[r²SCAN] HfTiC2 (R-3m, rhombohedral): ΔHf = -0.99 eV/atom